Relaxed structures from a DFT study of an ordered monolayer of the phosphonic acid C11H26NO3P (R-PO(OH)2 → RPO3H* + H*, R = 11-aminoundecyl, H* on a surface anion) on bare GaN(10-10)

They can include metastable forms, forms that only their symmetry keeps from distorting, and reference structures, such as a clean host or a free molecule. Many lattices were held, and may come from another functional. Learned potentials proposed many of the starting structures, and made any amorphous part.

A slab (22 C, 40 Ga, 52 H, 42 N, 6 O and 2 P atoms), relaxed in rev-vdW-DF2 with the first 40 atoms held:
164
Lattice="-2.1454 10.6106 0 -8.053 1.5158 0 0 0 48" pbc="T T F"
N -2.328 0.959 1
N -7.589 3.991 1
N -4.797 5.507 1
N -2.005 7.022 1
N -7.266 10.054 1
Ga -6.734 2.416 1.248
Ga -3.942 3.932 1.248
Ga -1.15 5.448 1.248
Ga -6.411 8.479 1.248
Ga -3.619 9.995 1.248
Ga -1.228 2.262 1.797
Ga -6.489 5.293 1.797
Ga -3.697 6.809 1.797
Ga -8.957 9.841 1.797
Ga -6.165 11.357 1.797
N -4.948 2.455 1.881
N -2.155 3.97 1.881
N -7.416 7.002 1.881
N -4.624 8.518 1.881
N -9.885 11.549 1.881
N -0.935 1.723 3.729
N -6.196 4.754 3.729
N -3.404 6.27 3.729
N -8.665 9.302 3.729
N -5.873 10.818 3.729
Ga -0.011 0.02 3.779
Ga -5.272 3.052 3.779
Ga -2.48 4.567 3.779
Ga -7.74 7.599 3.779
Ga -4.948 9.115 3.779
Ga -2.63 1.514 4.622
N -6.354 1.715 4.649
N -3.561 3.231 4.649
Ga -7.89 4.546 4.622
Ga -5.098 6.062 4.622
N -8.822 6.263 4.649
Ga -2.306 7.578 4.622
N -6.03 7.778 4.649
N -3.238 9.294 4.649
Ga -7.567 10.609 4.622
N -2.344 0.96 6.488
Ga -6.654 2.276 6.514
Ga -3.874 3.793 6.515
N -7.588 3.99 6.485
Ga -1.076 5.313 6.51
N -4.8 5.515 6.51
N -2.009 7.025 6.484
Ga -6.33 8.338 6.528
Ga -3.548 9.861 6.511
N -7.257 10.061 6.492
Ga -1.244 2.271 7.397
N -2.173 3.994 7.434
Ga -6.516 5.31 7.409
Ga -3.694 6.844 7.418
N -7.441 7.019 7.438
Ga -8.96 9.853 7.405
N -9.895 11.571 7.428
N -4.957 2.475 7.465
N -4.625 8.557 7.456
Ga -6.169 11.359 7.453
N -0.94 1.712 9.217
N -8.67 9.302 9.225
Ga -0.013 0.01 9.271
Ga -5.259 3.025 9.32
Ga -2.458 4.539 9.286
N -6.195 4.72 9.304
N -3.371 6.251 9.315
Ga -7.712 7.619 9.329
N -5.876 10.815 9.337
Ga -4.968 9.09 9.36
Ga -5.169 6.192 9.946
Ga -2.597 1.495 10.224
N -6.356 1.694 10.181
N -3.544 3.207 10.194
Ga -7.916 4.53 10.181
N -8.805 6.247 10.161
Ga -2.273 7.584 10.223
N -6.031 7.769 10.174
N -3.219 9.28 10.192
Ga -7.589 10.577 10.219
H -6.582 1.959 11.157
H -3.566 3.485 11.193
H -9.008 6.478 11.152
H -3.307 9.594 11.177
O -7.816 3.794 11.883
O -1.719 7.081 11.928
O -7.593 9.953 11.949
O -2.025 1.064 11.952
P -1.158 2.197 12.675
O -1.874 3.521 12.655
P -8.931 9.677 12.76
O -9.724 10.927 13.002
H -8.095 7.761 13.887
H -6.381 9.701 13.922
H -0.341 0.516 14.092
H -7.124 4.568 14.095
C -8.313 8.794 14.216
C -0.661 1.557 14.274
H -6.135 2.296 14.683
C -7.045 9.463 14.77
H -1.549 1.531 14.927
C -7.557 3.913 14.871
H -4.794 4.375 14.931
H -9.124 8.735 14.964
H -4.347 9.334 15.047
H -7.307 10.431 15.236
H -6.118 7.591 15.345
C -6.427 3.05 15.439
H -7.946 4.587 15.65
C -5.206 3.882 15.834
C -6.249 8.609 15.761
H -3.787 2.245 15.853
H -2.405 4.299 15.962
C -4.874 9.232 16.015
H -2.115 9.237 16.212
H -6.794 2.481 16.314
H -5.011 10.264 16.396
C -4.102 3.075 16.517
H -5.522 4.701 16.51
H -3.821 7.433 16.598
H -6.802 8.49 16.712
C -2.887 3.927 16.888
C -3.98 8.46 16.985
H -1.481 2.306 17.201
H -8.313 6.084 17.237
C -2.625 9.141 17.19
H -4.511 2.598 17.429
H -3.233 4.826 17.436
H -7.92 10.797 17.426
H -2.797 10.183 17.535
C -1.854 3.196 17.747
H -1.503 7.4 17.818
H -4.492 8.35 17.96
C -8.725 5.598 18.143
H -7.264 4.004 18.227
H -6.043 6.214 18.239
C -1.706 8.427 18.183
C -8.431 10.671 18.4
H -5.662 10.745 18.521
H -2.344 2.803 18.659
H -1.034 4.908 18.787
H -8.634 11.695 18.772
C -7.599 4.85 18.86
H -7.323 8.922 19.032
H -4.963 4.142 19.233
C -6.406 5.752 19.179
H -3.72 6.263 19.211
H -2.224 8.318 19.156
C -7.489 9.962 19.375
C -6.136 10.663 19.519
H -3.394 10.628 19.66
H -7.986 4.399 19.794
H -6.722 6.587 19.829
H -4.148 1.092 19.869
C -5.245 5.024 19.85
N -4.136 5.956 20.094
H -5.03 8.903 20.158
H -7.98 9.887 20.364
C -5.165 9.955 20.47
H -3.391 5.513 20.635
N -3.831 10.561 20.584
H -5.574 4.631 20.828
H -1.763 0.91 20.934
H -5.603 9.914 21.483
